Simulation summary

hydroxylated α-cristobalite SiO2(101) (single silanols, 4.9 OH/nm²), band of the torsion of CH3 bonded to C (mixed with the skeletal bend at N bonded to two C and Hf; 2 modes per cell) at the reacting site after the step O-H* + Hf(NEt2)4 → O-Hf(NEt2)3* + HNEt2, 1.6 nm² cell
functional: rev-vdW-DF2
remark: not checked against measurements; the product may have lower forms; less sure, as it couples to atoms that were held
infrared intensity (per cell, field normal to the surface): 0.1 km/mol